| crystal | space group | case | method | remark | result | measured |
|---|---|---|---|---|---|---|
| Al$_6$PtLa$_2$Si$_4$(10$\bar{1}$1) slab | R$\bar{3}$m | film thickness 7.2 Å | mBEEF | - | density of states within about 0.2 eV of the Fermi level 0.287 states/eV per atom | - |
| Sn7Ge2Si5 | Imm2 | Ga substituting for Sn (site 6 of 7), 1 in 14 | PET-MAD-S 1.6 (machine-learned potential) | - | substitution energy -0.28 eV | - |
| Pb5SnS3Se3 | Pmm2 | P substituting for S (site 1 of 3), 1 in 12 | r2SCAN meta-GGA | - | lattice constant a 4.254 Å; lattice constant b 6.061 Å; lattice constant c 12.84 Å; mean distance from the doped site to its 6 nearest neighbours 2.907 Å; change in volume per atom -1.093 % | - |
| TaPd | P4/nmm | Ti substituting for Pd, 1 in 16 | r2SCAN+SOC | doubtful: it includes the strain energy of another functional's geometry | substitution energy 1.33 eV | - |
| Al$_3$Ni$_2$Pt | Pmmm | $\mathrm{In_{Al}}$ (next to 6 Al, 6 Ni and 2 Pt), 1/12 substitution | r2SCAN meta-GGA | - | density of states within about 0.4 eV of the Fermi level 0.397 states/eV per atom | - |
| AlGeO$_3$ | P$\bar{3}$1m | - | DFT (PBEsol) | - | hole mass (harmonic mean over directions) 0.644 m_e; shear modulus (Hill average) 70.95 GPa; Young's modulus (Hill average) 181.3 GPa; elastic constant C11 310.3 GPa; elastic constant C12 86.83 GPa | - |
| reidite (zirconium(IV) silicate) | - | vanadium substituting for Si, 1/4 substitution | r2SCAN meta-GGA | - | net spin moment of the cell 1 μB; largest spin moment on one atom 0.783 μB | - |
| TaTi(1 0 0) slab | P4/nmm | film thickness 4.9 Å | DFT (PBEsol) | - | work function 3.64 eV | - |
| B$_5$PAs$_2$Sb$_2$ | Imm2 | neutral $\mathrm{V_{Sb}}$ (site 1 of 2), 50 atoms per supercell | HSE06 hybrid DFT | - | computed widest gap near the Fermi level 0.745 eV; computed gap between filled and empty levels 0.000 eV | - |
| BiSr$_4$Te$_3$ | Pm$\bar{3}$m | $\mathrm{I_{Te}}$, 1/12 substitution | r2SCAN meta-GGA | - | substitution energy -1.02 eV | - |
| NbHf$_6$C$_4$N$_3$ | Cm | neutral $\mathrm{V_{C}}$ (site 3 of 4), 42-atom host supercell, chemical potentials taken from the elemental phases | DFT (PBEsol) | - | defect formation energy 1.23 eV | - |
| LiH$_2$N | C2/c | atomically thin sheet, 3 monolayers | HSE06+D3 | - | electron affinity 1.08 eV | - |
| CdSnO3 | R3c | (11-20) surface, 5.5 Å film | HSE06 hybrid DFT | - | surface energy 1.03 J/m2 | - |
| Ga$_2$In$_2$AsSb$_3$ | Amm2 | neutral $\mathrm{As_{Sb}}$ (site 1 of 2), 32-atom host supercell, chemical potentials taken from the elemental phases | r2SCAN meta-GGA | - | defect formation energy -0.31 eV | - |
| Ge$_2$SeTe | R3m | - | DFT (PBEsol) | - | volume 23.8 Å³/atom | - |
| MnB (manganese monoboride) | I4$_1$/amd | - | DFT (PBEsol) | - | computed band gap 0.00 eV | MnB (Pnma): band gap = 0 eV (a metal, no gap) |